Computed values

crystal	symmetry	case	method	remark	result
theta-Al2O3	-	vacancy-assisted diffusion of substitutional zinc on aluminum sites, path: the lowest for long-range travel along one line, charge -4	DFT-HSE06	the pair may not be bound; a rival form or path lies close; not checked against measurements	minimum eigenvalue of ΔP_ij = P_ij(saddle) − ⟨P_ij(ground state)⟩, averaged over orientations, P being the elastic dipole tensor (positive for expansion) 7.2 eV; intermediate principal value of the saddle-point elastic dipole tensor relative to the orientation-averaged ground state (positive = expansive) 13.0 eV; largest principal value of the saddle-point elastic dipole tensor relative to the orientationally averaged ground-state dipole tensor (positive for lattice expansion) 29.0 eV
Mg at the coherent interface of Rh(111) with Ru(0001)	-	one solute atom per 0.75 nm², matched at 1:1 surface cells, rotated by 0°, Ru strained by -0.6% and -0.6%	RPBE	the same calculation in r2SCAN missed its lab check; an idealized interface, with no sites tried inside the Ru; the conductor would break within itself first	change in ideal work of separation per segregant atom, Rice-Wang thermodynamic model, segregant on the Rh fracture surface (negative if embrittling) -0.54 eV
loss of one H atom from adsorbed CH2CHNCH2 to the surface, forming CH2CHNCH* and H*, on Al-terminated NiAl(100)	-	-	harmonic transition-state theory on rev-vdW-DF2	this method missed its lab check on barriers	log10 k_fwd (s⁻¹) at 200 °C 4.2; log10 k_fwd (s⁻¹) at 300 °C 5.7; log10 k_fwd (s⁻¹) at 400 °C 6.9; 300 °C reverse rate constant per site at unit coverages, log10(k/s⁻¹) 7.5; log10 of the reactive sticking coefficient at 300 °C 0.0
CuAu-I ordered InGaAs2	P-4m2	Cr on Ga's site, net spin 3 μB at charge 0 and 4 μB at charge -1	DFT-HSE06	such energies were too low in their lab check	photon energy of vertical emission on electron capture at charge 0, if radiative 0.09 eV; vertical defect-to-conduction-band transition energy, initial charge -1 0.39 eV; vertical photoluminescence energy for hole capture at charge -1 0.24 eV; vertical photoionisation energy for hole release from charge state 0 0.54 eV
a shorted capacitor of wurtzite Al0.67Sc0.33N (0001) on Pt(111) and under Pd(111)	-	8 cation planes thick, ordered alloy with zigzag chains of the rarer cation, fcc Pt and fcc Pd strained to fit the film, abrupt single-domain model	PBEsol with a finer k-mesh on r2SCAN+rVV10 geometries	not checked against measurements	energy of the up-polarized state relative to the down-polarized state 0.11 J/m2
elementary step N2H4* → NH2NH* + H* on C6H6-covered Mo(321) with 1.2 preadsorbed C6H6 per nm²	-	1.67 nm² cell	rev-vdW-DF2	this method missed its lab check on clean surfaces' barriers	forward barrier E_a,fwd, referenced to the adsorbed reactant 0.53 eV; reverse activation energy relative to the separately adsorbed products 1.70 eV
3C-SiC	F-43m, cubic	phosphorus-vacancy pair (P_Si–V_Si), in its lowest form at each charge	DFT-r2SCAN	not checked against measurements	lowest principal value of the elastic dipole tensor for q = -1, E_F = E_VBM (positive = expansive) -3.2 eV; second-largest principal value of the elastic dipole tensor P_ij at q = -1 with the Fermi level at the valence band edge (positive sign for expansion) -2.8 eV; largest principal elastic dipole component, q = -1, Fermi level referenced to and set at the VBM (positive sign for lattice dilation) 5.5 eV
oxidative attack of H2SO5 on the Ge–Si bond of the Ge(SiH3)2(OH)–SiH3 cluster model of SiGe in water	-	3 further explicit waters, etchant at 1 mol/L, its parts already together, one-step oxidation	r2SCAN-D4/SMD//B3LYP-D4	this method missed its lab check; ωB97M-V's barriers for Ge and SiGe are far above those from measured etch rates	Gibbs free energy of activation ΔG‡ at 25 °C for the greatest climb from the reactants or any previously reached minimum 48.3 kJ mol⁻¹; lg(k/s⁻¹) per bond from Eyring theory at 25 °C and c(preassociated etchant) = 1 mol/L 4.3
zircon-type HfSiO4	-	substitutional bismuth on the hafnium site, charge 0, spin 1/2, about D2d symmetry, nucleus: O with 1 Si at 1.62 Å and 2 Hf at 2.09 to 2.29 Å, 4.57 Å from the atom with the most spin, mean of 4 alike	r2SCAN on HSE06 geometries	the sign means little, as η is near 1	e²qQ/h for ¹⁷O -2.66 MHz
Ag diffusion along the Σ17 (410)[001] symmetric tilt grain boundary in fcc Cu	-	-	RPBE	the same calculation in r2SCAN missed its lab check	solute segregation energy from the preferred site in bulk copper (negative for binding) -0.73 eV
hydroxylated wurtzite ZnO(0001) surface with 5.6 OH per nm² in bridge sites	-	adsorbed product of the step OH* + EtOH → OEt* + H2O, coverage 0.92 per nm²	r2SCAN on r2SCAN+rVV10 geometries	the slab has an unscreened polarization field; the product may have lower forms	vacuum level (VL) shift due to the adsorbate, referenced to the adsorbate-free surface 0.14 eV
a-GaZnO (Ga:Zn = 2:1)	-	O atom (bonded to 2 Ga and 1 Zn; 2.37 Å from the defect) at interstitial H (charge -1; as a hydroxyl; nearest metals Ga at 2.4 Å, Ga at 2.5 Å, Ga at 2.6 Å, Ga at 2.8 Å and Zn at 3.0 Å)	HSE06 on r2SCAN geometries	such values missed their lab check; a learned potential made the glass; metals trap two of the electrons; includes a lasting rearrangement of the glass	C_Q (e²qQ/h) of ¹⁷O 6.48 MHz
transition state in the aqueous cleavage of the Si-Si bond of SiH2(SiH3)-SiH3 (a cluster model of silicon) by water	-	2 further explicit waters, in pure water, direct path with no adduct; at this point: Si-O forms, Si-Si breaks and H transfer	B3LYP-D4/C-PCM	-	silicon–silicon separation along the bond to the leaving group 2.937 Å; magnitude of the imaginary wavenumber 106 cm^-1; silicon–oxygen separation along the forming bond 1.724 Å; angle between the forming bond and the leaving-group bond 83 °
an adatom of Pt on free-standing monolayer 1T-ZrS2	-	-	DFT-HSE06	such sites, shapes and spins missed their lab check	vertical height of Pt above the outermost atomic layer of the monolayer, charge state -2 0.42 Å; Bader charge of the Pt atom in charge state -2 -0.33 e
amorphous In-Ga-Zn oxide (In:Ga:Zn = 1:1:2)	-	O atom (bonded to 3 In and 1 Zn; 3.00 Å from the defect) at an O vacancy (charge +2; the missing O was bonded to 4 Zn; nearest metals Zn at 1.9 Å, Zn at 2.2 Å, Zn at 2.4 Å, Zn at 2.7 Å and Zn at 2.9 Å)	HSE06 on r2SCAN geometries	such values missed their lab check; a learned potential made the glass	C_Q (e²qQ/h) of ¹⁷O 0.96 MHz
interstitial H near the interface of amorphous Al2O3 on ZnO(11-20)	-	1.8 Å into the amorphous Al2O3 from interface 1, bonded to 1 O at charge +1, bonded to 1 Al at charge -1	DFT-HSE06	one site in one model; one charge is only metastable; not converged with the cell's size; this method missed its lab check; includes rebonding	total mass-weighted displacement, +1/-1 11.6 amu^½ Å
MgAl2O4 spinel	Fd-3m, cubic	substitutional potassium on the magnesium site	DFT-HSE06	not checked against measurements	zero-phonon energy for electron capture at a centre of charge 0 5.73 eV; reorganisation energy λ for electron capture by a centre of charge 0 1.38 eV; mean phonon energy E_ph for capture of an electron by the 0 charge state 80 meV; Huang–Rhys factor S (lower bound, electron capture, q = 0) 17.2; classical CC-diagram barrier to nonradiative electron trapping by a defect of charge 0 3.42 eV; PL band maximum ħω_max for radiative capture of a CBM electron in charge state 0 4.35 eV
an O vacancy with added H near the interface of Al2O3 on GaN(0001)	-	1.1 Å into the amorphous Al2O3 from interface 2, the N face, (000-1), of GaN against Al2O3	DFT-r2SCAN	one site in one model; the defect moves or rebonds away from this site; a lower structure may be missing; the passivant doesn't stay bonded at the defect; includes a wider rearrangement of the stack; its depth differs with its charge; not checked against measurements	binding energy of H relative to a free H atom (positive if bound), charge state +2 before and after binding -0.31 eV; energy released on binding a free H atom with the Fermi level at the bottom of the GaN conduction band 2.11 eV
beta-Ga2O3	C2/m	Ge on Ga's site next to N on O's site, charge +1, spin 1/2, on the Ga site with 4 O at a mean 1.84 Å and the O site with 3 Ga at a mean 1.87 Å, about C1 symmetry, nucleus: Ga with 3 O at 1.83 to 1.86 Å and 1 N at 1.91 Å, 1.91 Å from the atom with the most spin	DFT-HSE06	the isotropic part lacks core polarization	Fermi contact term for ⁶⁹Ga -103 MHz; anisotropic part (A∥ − a_iso)/2 of the ⁶⁹Ga hyperfine interaction 2.22 MHz
second intermediate in the aqueous cleavage of the Si-C bond of SiF3-CH2NH2 (a cluster model of a low-k film, as made or after a plasma) by OH⁻	-	3 further explicit waters, etchant at 1 mol/L, associative path; at this point: adduct	ωB97M-V/SMD//B3LYP-D4	-	bond order (Wiberg) of the Si–C linkage to the departing fragment 0.63; central Si atomic charge (IAO) 1.83 e; IAO-derived partial atomic charge on the C being displaced -0.57 e
diamond (C)	-	vacancy-assisted diffusion of substitutional selenium on carbon sites, path: the lowest for long-range travel, charge 0	DFT-r2SCAN	depends on the cell's size	diffusion energy barrier 8.78 eV
6-fold site of α-AlF3(01-12)	-	ligand transfer F* + BCl3 → Cl* + BFCl2, which hands Cl to a top Al atom (originally bonded to 6 F), 1.92 nm² cell	HSE06-D3(BJ)//r2SCAN+rVV10	not checked against measurements	binding energy of the reactant on the surface before reaction (negative if bound) -0.98 eV; ΔE_rxn (separated reactants → separated products) -0.29 eV; reaction energy from the separated reactants to the adsorbed products, before desorption -0.78 eV; energy to desorb the gaseous product 0.49 eV
NF3 adsorbed on Si0.5Ge0.5(100) with OH on the Si and H on the Ge of each dimer, on alternate sides of the row	-	coverage 0.82 per nm², reacted: split into NF2 (on Ge) and F (on Si), 1 F-N bond opened	HSE06-D3//r2SCAN+rVV10	not checked against measurements; one random arrangement of the alloy; other products may be lower	E_ads for reactive adsorption from the gas phase (negative if exothermic) -3.29 eV
single-layer MoS2	-	one impact of a neutral 50 eV Ar atom, incident at 55° from the normal, on a line that passes 1.18 Å from S at the top and 1.53 Å from S at the top, slab at 0 K, depths below the host's highest atom, negative above it	r2SCAN molecular dynamics	one trajectory, not a mean	ΔPE at 0.8 fs -0.02 eV; ΔPE at 5 fs 0.01 eV; ΔPE at 9.2 fs 0.09 eV; ΔPE at 13.4 fs 0.30 eV; ΔPE at 17.6 fs 1.36 eV; ΔPE at 21.9 fs 5.33 eV
a Si vacancy near the interface of ZrO2/SiO2 on Si(001)	-	7.2 Å into the Si from interface 1, the upper (001) face of Si against SiO2, at a site bonded to 4 Si, Fermi level at the VBM of Si, against Si	DFT-HSE06	one site in one model; a nearby site is lower; a lower state of another sort isn't counted; not checked against measurements	formation energy of the defect with charge q = +2 4.07 eV; formation energy of the defect with charge q = +1 3.97 eV; formation energy of the defect with charge q = 0 4.23 eV
gaseous Pd(CO)4	-	name: tetracarbonylpalladium	binary-encounter-Bethe (BEB) theory on G0W0 levels//ωB97X-D3(BJ)	not checked against measurements	peak total electron-impact ionisation cross-section 18.1 Å²; electron energy at the ionization cross section maximum 90 eV
amorphous In-Ga oxide (In:Ga = 1:1)	-	Ga atom (bonded to 3 O and 1 H; to 4 O without the defect; 1.75 Å from the defect) at an O vacancy holding two H (charge +2; as one H on metal and a hydroxyl; the missing O was bonded to 3 Ga; nearest metals Ga at 1.9 Å, Ga at 2.0 Å, Ga at 2.4 Å, In at 3.3 Å and Ga at 3.3 Å)	DFT-r2SCAN	such values missed their lab check; a learned potential made the glass	⁷¹Ga C_Q 26.7 MHz; electric field gradient asymmetry parameter 0.40
surface step SiH3CH3* → CH3* + SiH3* on Si-terminated C54-TiSi2(111) with a preadsorbed Ti coverage of 17.6 nm⁻²	-	1.36 nm² cell	optB88-vdW//rev-vdW-DF2	not checked against measurements; the program warned about an electronic state; an adsorbed state may be short-lived; it may split as it lands	Δ_rE for separately adsorbed species -0.52 eV
amorphous In-Ga oxide (In:Ga = 2:1)	-	Ga atom (with a share of the trapped electrons; neighbours O at 1.85, 1.87 and 1.92 Å; nearest metal In at 2.68 Å; 1.71 Å from the defect) at an O vacancy (charge 0; the missing O was bonded to 2 In and 2 Ga; nearest metals In at 1.7 Å, Ga at 1.7 Å, In at 2.1 Å, Ga at 2.9 Å and Ga at 3.6 Å)	HSE06 ΔSCF on r2SCAN geometries	not checked against measurements; a learned potential made the glass; includes a lasting rearrangement of the glass	Ga 2p XPS binding energy shift vs. the mean over Ga atoms in the defect-free film -0.34 eV
a-GaZnO (Ga:Zn = 1:1)	-	Ga atom (with a share of the trapped electrons; neighbours O at 1.88, 1.91 and 1.92 Å; nearest metal Ga at 2.54 Å; 1.66 Å from the defect) at an O vacancy (charge 0; the missing O was bonded to 2 Ga and 1 Zn; nearest metals Ga at 1.5 Å, Ga at 1.7 Å, Zn at 2.5 Å, Ga at 3.5 Å and Ga at 3.8 Å)	LAK ΔSCF on r2SCAN geometries	not checked against measurements; a learned potential made the glass	Ga 2p XPS binding energy shift vs. the mean over Ga atoms in the defect-free film 0.01 eV
rutile GeO2	P42/mnm	K migration by the interstitial mechanism, path: the lowest for long-range travel along one line, charge +1	DFT-r2SCAN	not checked against measurements	migration energy E_m at ΔV/V_0 = -1.5% (hydrostatic) 0.272 eV; migration energy E_m at ΔV/V_0 = +1.5% (hydrostatic) 0.220 eV; migration barrier E_m (ε_biaxial = -2%, (001) plane) 0.297 eV; migration barrier E_m (ε_biaxial = +2%, (001) plane) 0.186 eV; activation energy for migration in the most favorable orientation, uniaxially stressed along [100] to -1% strain 0.226 eV; activation energy for migration in the most favorable orientation, uniaxially stressed along [100] to +1% strain 0.215 eV
β-Si3N4(0001) with 6.0 NH2 and 6.0 NH per nm²	-	etch step (*N)SnF3 + HF(g) + H2O(g) → *NH + H2O(g) + SnF4(g) (HF breaking the last Sn-N back bond, with H2O as the proton's relay; once the site has reacted with 2 HF; Sn in place of the reacting Si atom; the site also has a dative bond to *NH; the site also has a dative bond to *NH2), 1.50 nm² cell	rev-vdW-DF2//r2SCAN+rVV10	not checked against measurements; a proton is already shared or passed in the adsorbed state	co-adsorption energy of the two reactant molecules (negative if bound) -1.46 eV